Crystal  System  Theory  Remark  Result
conversion of adsorbed CH2C(O)CHC(CH2)O and adsorbed oxygen into adsorbed CH2C(O)CHC(CH)O and adsorbed OH on Rh(100)  -  optB88-vdW//rev-vdW-DF2  not checked against measurements  ΔE_rxn (species adsorbed separately) 0.25 eV
scission of surface-bound RuCl(CO) into surface-bound RuCl and CO on the Al/Ru termination of RuAl(110)  -  optB88-vdW//rev-vdW-DF2  this method puts whole depositions too far uphill  ΔE_rxn (species adsorbed separately) -0.33 eV
CHC(O)CO* fragmentation step giving CHCO* + CO* on an Ir(100) slab  -  RPBE//rev-vdW-DF2  not checked against measurements  ΔE_rxn (species adsorbed separately) -1.63 eV
the reaction ZrI4* + AlI2* → AlI3* + ZrI3* on Al-terminated D023-ZrAl3(110)  -  RPBE//rev-vdW-DF2  this method puts whole depositions too far uphill  ΔE_rxn (species adsorbed separately) 0.25 eV
splitting of surface-bound CH3N(CH3)CH2C(CH2)O into surface-bound CH3N(CH3)CHC(CH2)O and one hydrogen adatom on the nickel/silicon-terminated (010) face of NiSi (b the shortest axis, c the longest)  -  r²SCAN+rVV10//rev-vdW-DF2  not checked against measurements  ΔE_rxn (species adsorbed separately) -0.74 eV
Si0.5Ge0.5(100)-(2×1), with one Cl on each dimer atom  etch step (*Si)2SiCl2 → the surface without it + SiCl2(g) (SiCl2 leaving; once the site has reacted with 1 HCl), at the Si that starts bonded to Cl at 2.06, Cl at 2.07, Si at 2.36 and Si at 2.38 Å, whose 2.36 Å bond breaks, whose 2.38 Å bond breaks, 1.22 nm² cell  r²SCAN+rVV10  this method missed its lab check on desorption; includes the strain of a crowded layer; one random arrangement of the alloy; other bonds change too  rxn energy (to sep. products) 2.98 eV; desorption energy E_des of the volatile product 0.75 eV
surface step SiH4* + I* → SiH3* + HI* on the Si-terminated NbSi2(10-12) surface carrying 5.2 preadsorbed I per nm²  1.53 nm² cell  rev-vdW-DF2  not checked against measurements; the layer rearranges into a higher form than its reference, and a lower one may exist; an adsorbed state may be short-lived  ΔE_rxn (species adsorbed separately) 0.55 eV
scission of Al(CH3)3* into Al(CH3)2* and CH3* on Al-terminated θ CuAl2 (001), precovered with 2.2 1-(dimethylamino)-2-propanolate per nm²  1.83 nm² cell, dmap: 1-dimethylamino-2-propoxide  optB88-vdW//rev-vdW-DF2  this method puts whole depositions too far uphill; the surface itself rearranges  ΔE_rxn (species adsorbed separately) 0.19 eV
β-Si3N4(0001) surface with 6.0 NH2 groups and 6.0 NH groups per nm²  etch step (*N)2(*NH)Sn(NH2) + HCl(g) → (*N)2(*NH)SnCl + NH3(g) (HCl replacing NH2; Sn in place of the reacting Si atom), 1.50 nm² cell  r²SCAN+rVV10  not checked against measurements  relative energy of the separated products (separated reactants = 0) -1.02 eV; relative energy of the adsorbed product state (separated reactants = 0) -1.12 eV; desorption energy E_des of the volatile product 0.10 eV
the reaction HN(CH3)2* → N(CH3)2* + H* on Pt(111)  -  r²SCAN+rVV10//rev-vdW-DF2  not checked against measurements  ΔE_rxn (species adsorbed separately) 0.54 eV
the reaction Hf(N(CH3)2)3(Cp)* → Hf(N(CH3)2)3* + (Cp)* on Hf/N-terminated HfN(100)  -  RPBE//rev-vdW-DF2  this method puts whole depositions too far uphill  ΔE_rxn (species adsorbed separately) -1.46 eV
splitting of surface-bound CH2CHCH2 into surface-bound CH2CHCH and H on the Al/Rh-terminated (110) face of RhAl already carrying 4.0 Al(CH3) adsorbates per square nanometer  1.01 nm² cell  rev-vdW-DF2  not checked against measurements  ΔE_rxn (species adsorbed separately) 0.56 eV
α-cristobalite SiO2(101) with 4.9 single silanols per nm²  reaction Mg-O-H* + Zr(NMe2)4 → Mg-O-Zr(NMe2)3* + HNMe2 (next cycle's ligand exchange; following O-H* + MgCp2 → O-Mg(C5H5)* + CpH and then O-Mg(C5H5)* + H2O → O-Mg(OH)* + CpH; the grafted Mg is bonded to two O and one OH of the surface), 1.63 nm² cell  RPBE//r²SCAN+rVV10  not checked against measurements; the starting surface has a lower form  ΔE from infinitely separated reactants to infinitely separated products -1.11 eV; relative energy of the adsorbed product state before desorption (separated reactants = 0) -1.34 eV; desorption energy of the gaseous byproduct 0.23 eV
fluorinated anatase TiO2(101) with terminal F at 5.2 per nm² and bridging F at 5.2 per nm²  etch step *TiF + *O + HF(g) + H2O(g) → *TiF-F + *O-H + H2O(g), where F is shared with Ti (HF splitting its H-F bond over TiF and O, with H2O as the proton's relay), at a site with one Ti that starts bonded to O at 1.86, O at 1.93, O at 1.93, O at 1.96, O at 2.00 and F at 1.98 Å, 1.16 nm² cell  RPBE//r²SCAN+rVV10  not checked against measurements; an adsorbed atom ends beneath the surface  reaction energy ΔE at the most favourable site found (isolated reactants to isolated products) 1.13 eV
elementary step HCOOH* → HCOO* + H* on C6H6-covered Mo(110) with 1.7 preadsorbed C6H6 per nm²  1.75 nm² cell  r²SCAN+rVV10//rev-vdW-DF2  not checked against measurements  ΔE_rxn (species adsorbed separately) -1.31 eV
CH3OH* dissociation into CH3* and OH* on O-precovered Ru(10-15) (8.9 O/nm²)  1.35 nm² cell  r²SCAN+rVV10//rev-vdW-DF2  not checked against measurements; the layer rearranges into a higher form than its reference, and a lower one may exist; the search may have missed a lower arrangement of the layer  ΔE_rxn (species adsorbed separately) -0.04 eV
reaction Al(Me-amd)Cl* → Al(Me-amd)* + Cl* on Al-terminated NiAl(100)  Me-amd: N,N'-dimethylacetamidinate  r²SCAN+rVV10//rev-vdW-DF2  this method puts whole depositions too far uphill  ΔE_rxn (species adsorbed separately) 0.02 eV
clean GaP(110) surface  reaction Te (adatom) + P (top layer) → Te (top layer) + P (adatom) (an adatom's exchange into the top layer), 1.25 nm² cell  rev-vdW-DF2//r²SCAN+rVV10  not checked against measurements  ΔE_rxn 0.45 eV
reaction Mo(N(CH3)2)4* + H* → Mo(N(CH3)2)3* + HN(CH3)2* on Si-terminated hexagonal MoSi2(10-11)  -  r²SCAN+rVV10//rev-vdW-DF2  this method puts whole depositions too far uphill  ΔE_rxn (species adsorbed separately) -1.36 eV
Langmuir–Hinshelwood step ZrF2* + H* → ZrF* + HF* on Si-terminated ZrSi2(021) (axes c < a < b)  -  r²SCAN+rVV10//rev-vdW-DF2  this method puts whole depositions too far uphill  ΔE_rxn (species adsorbed separately) 2.00 eV
amorphous LaAlO3  reaction La-O + HCl → La-Cl + H-O of one molecule with one La-O bond, at one 2.28 Å bond picked for a low transition state, with the attacked La bonded to 6 O, and the leaving O to 3 La at angles of 103° and 114° to the bond  PBE0-D3(BJ) on r²SCAN+rVV10 geometries  the same calculation in r2SCAN+rVV10 missed its lab check on reaction energies; a learned potential made the glass; other bonds change too; the search is unsure in glasses with a metal; the molecule falls apart with no barrier; the attacked bond doesn't fully break  ΔE_rxn (vs. free molecule + empty glass, negative = favourable) -1.42 eV
otherwise clean GaAs(110)  reaction H* + H* → H2(g) (recombinative desorption) at two top atoms that face each other across a trough (Ga-H and As-H), 1.35 nm² cell  HSE06-D3(BJ)//r²SCAN+rVV10  not checked against measurements  net reaction energy to the desorbed, separated products -0.18 eV; ΔE_rxn (adsorbed products, before desorption) -0.29 eV; desorption energy E_des (gaseous product) 0.11 eV
Al(CH3)3(a) → Al(CH3)2(a) + CH3(a) on Al-terminated Al3Ta(110) with 8.6 adsorbed CH3O per nm²  1.4 nm² cell  optB88-vdW//rev-vdW-DF2  this method puts whole depositions too far uphill; an adsorbed state may be short-lived; the surface itself rearranges; the layer rearranges into a higher form than its reference, and a lower one may exist; the layer has a lower arrangement that the search missed  ΔE_rxn (species adsorbed separately) -0.32 eV
reaction Mo((CH3)3CN)2(N(CH3)2)2* → Mo((CH3)3CN)2(N(CH3)2)* + N(CH3)2* on Si-terminated Mo3Si(110)  -  optB88-vdW//rev-vdW-DF2  this method puts whole depositions too far uphill  ΔE_rxn (species adsorbed separately) -0.58 eV
bond-breaking step that turns adsorbed CH2NH2 into adsorbed CH2NH plus hydrogen adatom on Si/Ti-terminated Ti5Si3(0001)  -  r²SCAN+rVV10//rev-vdW-DF2  not checked against measurements; run without spin, with rev-vdW-DF2's change with spin added; the program warned about an electronic state  ΔE_rxn (species adsorbed separately) -0.95 eV
a-MgSiO3  reaction Si-O + HCl → Si-Cl + H-O of one molecule with one Si-O bond, at one 1.6 Å bond picked as typical, with the attacked Si bonded to 4 O, and the leaving O to 1 Si and 2 Mg at angles of 103° and 137° to the bond  PBE0-D3(BJ) on r²SCAN+rVV10 geometries  the same calculation in r2SCAN+rVV10 missed its lab check on reaction energies; a learned potential made the glass; other bonds change too; the search is unsure in glasses with a metal; the molecule splits at another bond first; counted from a lower form of the glass  ΔE_rxn (vs. free molecule + empty glass, negative = favourable) 0.23 eV
the reaction SiH4* → SiH3* + H* on Si-terminated C54-TiSi2(111) precovered with 6.6 I per nm²  1.36 nm² cell  RPBE//rev-vdW-DF2  not checked against measurements; the surface itself rearranges; an adsorbed state may be short-lived  ΔE_rxn (species adsorbed separately) 0.94 eV
hydroxylated monoclinic ZrO2(-111) with 2.3 terminal OH, 2.3 bridging OH and 2.3 H2O per nm²  reaction O-H* + MgCp2 → O-Mg(C5H5)* + CpH (first ligand exchange), 1.33 nm² cell  HSE06-D3(BJ)//r²SCAN+rVV10  not checked against measurements  reaction energy after desorption of the gaseous product, relative to the separated reactants -1.60 eV; energy change from separated reactants to products still adsorbed on the surface -1.84 eV; desorption energy E_des (gaseous product) 0.24 eV
fluorinated α-Al2O3(0001), θ(F) = 15.3 nm⁻²  ligand transfer F* + SiFCl3 → Cl* + SiF2Cl2, which hands Cl to a top Al atom (originally bonded to 3 O and 3 F), 1.37 nm² cell  HSE06-D3(BJ)//r²SCAN+rVV10  not checked against measurements; a surface atom is also pulled from its site  reaction energy with products still adsorbed, relative to the separated reactants 1.81 eV
otherwise H-covered Ge(001)-2×1  reaction CH3* + H* → CH4(g) (recombinative desorption) at neighbouring atoms of two dimers in one row (Ge-CH3 and Ge-H), 2.56 nm² cell  r²SCAN+rVV10  not checked against measurements  net reaction energy to the desorbed, separated products 1.30 eV; ΔE_rxn (adsorbed products, before desorption) 1.15 eV; desorption energy E_des (gaseous product) 0.15 eV
elementary step CH2NH2* + * → CH2NH* + H* on Ni2Al3(10-11) with Al termination  -  r²SCAN+rVV10//rev-vdW-DF2  not checked against measurements  ΔE_rxn (species adsorbed separately) -0.30 eV
a-SiC:H with 42 at.% H (modeled as Si40C44H60)  reaction Si-Si + H2S → Si-SH + H-Si of one molecule with one Si-Si bond, at one 2.4 Å bond picked for a low transition state, with the attacked Si bonded to 3 C and 1 Si, and the leaving Si to 3 C and 1 Si at angles of 96°, 101° and 118° to the bond  r²SCAN on r²SCAN+rVV10 geometries  the same calculation in r2SCAN+rVV10 missed its lab check on reaction energies; the glass is a bond-switching model; other bonds change too  ΔE_rxn (vs. free molecule + empty glass, negative = favourable) 0.57 eV